crystal  space group  method  shear modulus [GPa]  Young's modulus [GPa]
GaV₂O₄  I4₁/amd  r2SCAN+U  72  192
Nb₄Mn₆AuGa  P3̄m1  r2SCAN meta-GGA  83  205
Mn₂CoGa  Imm2  r2SCAN meta-GGA  78  190
blossite (copper(II) pyrovanadate)  -  r2SCAN+U  31  81